Crystal; Functional; Minimum Sb-Cl distance from the central atom to a ligand [Å]; Longest Sb–Cl distance from central atom to ligand [Å]; d_Sb-N (central atom-ligand bond) [Å]; Partial charge on the central Sb from IAO population analysis [e]; QTAIM atomic charge q(Sb) at the central atom [e]
gaseous SbCl3(NH2Me); PBE0-D3(BJ); 2.361; 2.392; 2.594; 1.07; 1.63